Calculated properties

formula; space group; system; method; remark; result
Au3Mg2Ba; Cmcm; (120) surface plane; r2SCAN meta-GGA; -; work function 3.2 eV
olivine manganese orthogermanate; -; -; r2SCAN+U; -; lowest optical vibration at Γ 42 cm⁻¹
La4Co3O9; Pnma; (100) surface; r2SCAN meta-GGA; -; surface energy 0.9 J/m2
double perovskite MoFeCa2O6; -; -; r2SCAN meta-GGA; -; "density 4.76 g/cm³; energy above competing phases 11 meV/atom; cohesive energy 5.73 eV/atom; states at Fermi level 0.21 per eV per atom"
Ag8Cu8Hg7MnGe8S32; I-4; -; r2SCAN meta-GGA; -; "shear modulus 22 GPa; Young's modulus 59 GPa"
Ga31WSb24As8; Cm; -; r2SCAN+rVV10; -; bulk modulus 60 GPa
Ir2Ru; P-3m1; neutral vacant iridium site (Va_Ir), in the iridium-rich limit; r2SCAN meta-GGA; -; defect formation energy 2.2 eV
mu-Fe7Mo6; -; (02-21) surface plane; r2SCAN meta-GGA; -; surface energy 2.8 J/m2
La4Bi2Te; I4/mmm; -; r2SCAN+rVV10; -; energy of formation -1.3 eV/atom
MgNiGe; Pnma; (101) surface; r2SCAN meta-GGA; on (101), C next to Mg, H to Ni; energy of CH4's fragments side by side in r2SCAN 0.35 eV
AlTi3N2; P63/mmc; (0001) surface, slab: large; the study of adsorption in BEEF-vdW (on RPBE's structures); -; spread of the adsorption energy of O over BEEF-vdW's ensemble 0.41 eV
Pr3Ga5O12; Ia-3d; -; r2SCAN meta-GGA; -; "shear modulus 82 GPa; Young's modulus 211 GPa"